amorphous InGaZnO4 (cooled at 3 K/ps), O atom (bonded to 2 In and 1 Zn; 3.06 Å from the defect) at an O vacancy (charge +2; the missing O was bonded to 1 In, 1 Ga and 1 Zn; nearest metals Ga at 2.2 Å, In at 2.3 Å, Zn at 2.3 Å, Zn at 2.7 Å and Zn at 3.2 Å); HSE06 on r²SCAN geometries (remark: such values missed their lab check; a learned potential made the glass); nuclear quadrupole coupling constant C_Q of ¹⁷O: 4.83 MHz